CHGNet 0.3.0 (machine-learned potential) predicts that Ta5O12 (C2, No. 5) (remark: doubtful: it relaxed to a cell whose proportions differ from the given one's by over 8%) has an arithmetic mean of the Voigt and Reuss shear moduli of 18.69 GPa, an E_VRH of 47.54 GPa, a ν_VRH of 0.272, an aggregate compressional wave velocity V_P of 3.021 km s⁻¹, a transverse sound velocity v_t of the polycrystalline aggregate of 1.691 km s⁻¹ and a θ_D from the mean sound velocity of 220.6 K.